Crystal & System & Functional & Remark & Result \\
\hline
reaction of the SiCN model cluster Si(CH$_{3}$)(NH$_{2}$)$_{2}$-NHSiH$_{3}$ with HF$_{2}$⁻ and NH$_{4}$⁺ in water that breaks the Si–N bond & 3 further explicit waters, etchant at 1 mol/L, its parts already together, associative path & PBE0-D3(BJ)/SMD//B3LYP-D4 & this method missed its lab check; probably overstates the barrier, as another protonated group would leave first; another path, with a much lower barrier, may be taken instead; ωB97M-V's Si-N barriers are far below those from measured etch rates & ΔG‡(25 °C, largest rise from reactants or any earlier minimum) 37.5 kJ mol⁻¹; log10 of the pseudo-first-order Eyring rate constant per bond in s⁻¹ at 25 °C and 1 mol/L preassociated etchant 6.2 \\
thermal ALD of CoSi2 on Si-terminated CoSi2(111) from Co(CH2CHCH2)(CO)3, then Si2H6 & doses: 10 Pa for 2 s then 100 Pa for 10 s, with 5 s purges & a mean-field microkinetic model on rev-vdW-DF2 (worse than guessing on published processes) & this model missed its lab check; growth from the precursor alone may be false; the model has no sink for the precursor's carbon, so any that stays limits growth; unlimited, CVD-like growth from an endless supply of gas, with solid C favoured; the amount may depend on the film's assumed reach & net Co loading per cycle at T = 400 °C 26 atoms/nm²; net Si loading per cycle at T = 400 °C 53 atoms/nm² \\
gas-phase dissociation MgH(NEt2)⁻ → Mg(NEt2) + H⁻ & - & ωB97M-V//ωB97X-D3(BJ) & not checked against measurements; the ion is at best metastable & dissociation energy at 0 K 2.35 eV \\
bixbyite In$_{2}$O$_{3}$(111) with a bridging hydroxyl coverage of 3.4 OH/nm² & reaction O-H* + O-InMe2* → (O)2InMe* + CH4 (later ligand exchange; following O-H* + InMe3 → O-InMe2* + CH4; the grafted In is bonded to one O and one OH of the surface), 1.78 nm² cell & RPBE//r2SCAN+rVV10 & not checked against measurements & ΔE$_{rxn}$ (separated products, best site found) -0.15 eV \\
MoSi$_{2}$(10$\bar{1}$1) surface reaction SiBr$_{3}$Cl* → SiBr$_{2}$Cl* + Br* (hexagonal crystal structure, Si-terminated slab) & - & r2SCAN+rVV10//rev-vdW-DF2 & not checked against measurements; the surface itself rearranges & reaction energy relative to isolated adsorbed species, without coadsorbate interactions -1.19 eV \\
arsenic-doped InSb (F-43m) with a dopant concentration of 4.5×10²⁰ atoms/cm³ (3.12% of the antimony replaced) & periodic array of neutral dopants, at the undoped r2SCAN+rVV10 lattice, no spin-orbit coupling & r2SCAN & not checked against measurements & VBM shift upon doping, with host-core alignment -0.017 eV; unfolded weight at the valence band edge E$_{v}$ 99 %; As contribution to the valence band maximum 1.3 %; energy shift of the bottom of the conduction band on doping, with the cores of the host atoms lined up -0.084 eV; CBM spectral weight 96 %; As share of the CB edge 1.8 % \\
transition state for gas-phase ligand exchange between RuHCl$_{3}$ and BH$_{3}$ to give RuH$_{2}$Cl$_{2}$ and BH$_{2}$Cl & triplet path, step 2 of 2 & ωB97X-D3(BJ) & - & imaginary frequency magnitude 236 cm-1; bond length d_Ru–B of the additional bond between the two reacting species 2.25 Å; MBO(Ru–B) for the additional bond between reactants 1 and 2 0.39; net Hirshfeld charge on the first reactant moiety 0.12 e; net spin population (α − β) on the first reactant moiety 1.88 \\
protolytic elimination of CH$_{4}$ from SiH(CH$_{3}$)(NH$_{2}$)$_{2}$ + NH$_{3}$ to form SiH(NH$_{2}$)$_{3}$ in the gas phase & - & transition-state theory with Eckart tunneling on ωB97M-V//ωB97X-D3(BJ) & this method missed its lab check on rates & log10 of the high-pressure-limit rate constant (cm³ molecule⁻¹ s⁻¹) at 100 °C -37.6; log10 of the high-pressure-limit rate constant (cm³ molecule⁻¹ s⁻¹) at 200 °C -32.9; log10 of the high-pressure-limit rate constant (cm³ molecule⁻¹ s⁻¹) at 300 °C -29.7; log10 of the high-pressure-limit rate constant (cm³ molecule⁻¹ s⁻¹) at 400 °C -27.4 \\
near-interfacial O_i defect in the Al$_{2}$O$_{3}$-on-4H-SiC(0001) structure & 5.0 Å into the 4H-SiC from interface 2, the C face, (000-1), of 4H-SiC against Al2O3, bonded to 1 C + 2 Si at charge +2, bonded to 3 Si at charge -2 & r2SCAN & one site in one model; the same calculation in HSE06 missed its lab check & effective electron correlation energy, U_eff, of the defect in charge state +1 0.31 eV \\
Pb-doped ZnO (P63mc, 2.78% of Zn sites substituted, 1.2×10²¹ cm⁻³) & periodic array of neutral dopants, at the undoped r2SCAN lattice, no spin-orbit coupling & HSE06 on r2SCAN geometries & not checked against measurements & calculated forbidden energy gap of the dopant-free host 2.514 eV; calculated eigenvalue gap between occupied and empty bands of the doped system on the k-mesh used 1.936 eV \\
a single Mo adatom at a B step (with a triangular microfacet) of Mg(0001) & - & transition-state theory on r2SCAN+rVV10 & this method missed its lab check on barriers; the adatom is metastable, as it's lower once it enters or rearranges the surface; functionals disagree on its spin; only a scale, as the barrier is under 3 kT & terrace hopping rate per path at 25 °C 3.3e+11 s⁻¹; terrace hopping rate per path at 100 °C 4.1e+11 s⁻¹; terrace hopping rate per path at 250 °C 5.3e+11 s⁻¹; terrace hopping rate per path at 400 °C 6.1e+11 s⁻¹ \\
amorphous In-Ga-Zn oxide (In:Ga:Zn = 1:1:2) & O atom (of a hydroxyl; neighbours Zn at 1.94 Å (which has 4 O), Zn at 2.14 Å (5 O), Zn at 2.16 Å (4 O); H at 0.967 Å; 0.97 Å from the defect) at interstitial H (charge +1; as a hydroxyl; nearest metals Zn at 2.5 Å, Zn at 2.6 Å, Zn at 2.6 Å, Zn at 2.9 Å and Zn at 3.0 Å), 1 eV broadening, energy scale calibrated to ZnO's measured peak & r2SCAN with half a core hole & such values missed their lab check; a learned potential made the glass; includes a lasting rearrangement of the glass & photon energy at which the O K-edge absorption cross section first reaches 0.25 Mb 533.87 eV; O K-edge XAS centroid (528–548 eV) 540.13 eV; photon energy of the 1st of 3 absorption maxima at the oxygen K edge 537.3 eV; position of the 2nd of 3 oxygen K-edge absorption peaks 543.4 eV; O K-edge photoabsorption peak location (no. 3 of 3) 545.7 eV \\